SnPb₃Se₄ (#123), +1.6% uniaxial strain along [110] / GGA-PBE / mean transverse strain -0.083 %
In6P3As2Sb (P-4m2), -1.2% uniaxial strain along [110] / GGA-PBEsol / mean transverse strain 0.443 %
CdKSb (#129), +0.75% uniaxial strain along [110] / r²SCAN / mean transverse strain -0.210 %
AlAg (#166), +2.4% uniaxial strain along [0001] / GGA-PBE / mean transverse strain -0.697 %
WP (#187), +1% uniaxial strain along [11-20] / GGA-PBE / mean transverse strain -0.260 %
Cd2PI (R3m), +2% uniaxial strain along [1-100] / GGA-PBEsol / mean transverse strain -0.656 %
Sn₂Cu₃Ag₃ (#187), -2.4% uniaxial strain along [1-100] / r²SCAN / mean transverse strain 0.911 %
Li2CuO2 (C2/c), -1% uniaxial strain along [100] / DFT-LDA (remark: doubtful) / mean transverse strain 0.242 %
LuYO₃ (#194), -3.6% uniaxial strain along [0001] / GGA-PBEsol / mean transverse strain 0.878 %
SnNi₂Sc₂ (#127), +1.5% uniaxial strain along [001] / GGA-PBE / mean transverse strain -0.502 %
ordered W₀.₂₅Mo₀.₇₅N (#164), -1.5% uniaxial strain along [0001] / r²SCAN / mean transverse strain 0.393 %
VO (R-3m), +0.5% uniaxial strain along [0001] / GGA-PBE / mean transverse strain -0.096 %